Simulation summary

crystal; symmetry; system; functional; remark; result
SrHf0.75Sn0.25O3; I4/mcm; random alloy; r²SCAN; The cell didn't keep the structure that is given, since the atoms of one kind of site moved 0.32 Å together, so its values are those of a distorted form; "⟨Hf–O⟩ bond length 2.08 Å; ⟨Sn–O⟩ bond length 2.06 Å"
In0.25Cu1.75O; Pn-3m; random-alloy phase; r²SCAN; The cell didn't keep the structure that is given, since its atoms lie 0.33 Å (rms) from their sites and it was strained by 4%, so its values are those of a distorted form; "⟨Cu–O⟩ bond length 1.85 Å; ⟨In–O⟩ bond length 2.37 Å"
Sn0.378Zn0.622S; F-43m; random-alloy phase; r²SCAN; The cell didn't keep the structure that is given, since its atoms moved up to 2.1 Å from their sites, the atoms of one kind of site moved 0.29 Å together and it was strained by 4%, so its values are those of a distorted form; "⟨Zn–S⟩ bond length 2.36 Å; ⟨Sn–S⟩ bond length 2.84 Å"
Zn0.367Pb0.633Te; Fm-3m; random-alloy phase; r2SCAN+rVV10; The cell didn't keep the structure that is given, since its atoms moved up to 1.5 Å from their sites, so its values are those of a distorted form; "⟨Pb–Te⟩ bond length 3.26 Å; ⟨Zn–Te⟩ bond length 3.26 Å"